TlNdTe₂ (R3̄m, no. 166); r²SCAN+rVV10; formation energy: -1.25 eV per atom
ferroelectric LiTaO3 (R3c); DFT (r2SCAN); Froehlich coupling parameter of the electron polaron: 3.09; polaron binding energy for electrons: 269 meV; electron polaron effective mass: 3.1 m0; effective LO phonon energy ħω_LO: 83 meV
C6H8MnO4S2 (P21212); r²SCAN+rVV10 and HSE06; static dielectric constant ε_0: 4.4
τ-Co₂₀Al₃B₆, absolute temperature 600 K; DFT (r2SCAN); 50% thermal conductivity accumulation frequency at 100 nm grain size: 86 cm⁻¹; 90% thermal conductivity accumulation frequency at 100 nm grain size: 187 cm⁻¹
Cs6K3AlSb4 (P63/mmc), at 300 K; r²SCAN+rVV10; lattice thermal conductivity: 0.50 W m-1 K-1; κ_L (isotopically pure): 0.50 W m-1 K-1; lattice thermal conductivity κ_L for 100 nm grains: 0.42 W m-1 K-1; phononic thermal diffusivity: 0.52 mm²/s; volumetric heat capacity at constant volume: 0.96 MJ/(m³ K); heat-capacity-weighted anharmonic phonon linewidth as a percentage of frequency: 2.9
Ca₂YSbO₆ (Pc, no. 7); DFT (r2SCAN); highest polar longitudinal optical phonon frequency: 715 cm⁻¹
Ag₂SnSiS₄ (Pmn2₁, no. 31), conduction electrons; HSE06 with spin–orbit coupling; maximum S²σ/τ at 300 K: 10 ×10¹⁰ W/(m K² s); maximum S²σ/τ at 600 K: 24 ×10¹⁰ W/(m K² s); maximum S²σ/τ at 900 K: 36 ×10¹⁰ W/(m K² s)
La₄N₂Te₃ (Pnma, no. 62), absolute temperature 600 K; r²SCAN+rVV10; lattice thermal conductivity: 0.86 W m-1 K-1; κ_L (isotopically pure): 0.87 W m-1 K-1; lattice thermal conductivity κ_L for 100 nm grains: 0.76 W m-1 K-1; phononic thermal diffusivity: 0.61 mm²/s; volumetric heat capacity at constant volume: 1.42 MJ/(m³ K); heat-capacity-weighted anharmonic phonon linewidth as a percentage of frequency: 3.8
CuInGa₄Se₈ (P4̄2m, no. 111); r²SCAN+rVV10 and r²SCAN (remark: signs depend on the cell's orientation); piezoelectric strain constant d14: -4.0 pC/N; piezoelectric strain constant d36: -1.8 pC/N
CaAgVO4 (Pnma); DFT (r2SCAN); rms displacement of V along the a axis at 298 K: 0.080 Å; V rms displacement from equilibrium along b, ⟨u_b²⟩^(1/2), at 298 K: 0.076 Å; root-mean-square displacement of vanadium along the c axis at 298 K: 0.078 Å; rms displacement of O along the a axis at 298 K: 0.104 Å; O rms displacement from equilibrium along b, ⟨u_b²⟩^(1/2), at 298 K: 0.114 Å; root-mean-square displacement of oxygen along the c axis at 298 K: 0.113 Å
CdAlAsSe (R3m, no. 160), conduction electrons; HSE06 with spin–orbit coupling; maximum S²σ/τ at 300 K: 1.4 ×10¹⁰ W/(m K² s); maximum S²σ/τ at 600 K: 3.8 ×10¹⁰ W/(m K² s); maximum S²σ/τ at 900 K: 7.5 ×10¹⁰ W/(m K² s)
Ba₂Pd(AsO₄)₂ (C2/m, no. 12), conduction electrons; HSE06 with spin–orbit coupling; Seebeck coefficient at 600 K and a carrier concentration of 1e+18 cm⁻³: -742 μV K⁻¹; Seebeck coefficient at 600 K and a carrier concentration of 1e+19 cm⁻³: -543 μV K⁻¹; Seebeck coefficient at 600 K and a carrier concentration of 1e+20 cm⁻³: -344 μV K⁻¹; Seebeck coefficient at 600 K and a carrier concentration of 1e+21 cm⁻³: -137 μV K⁻¹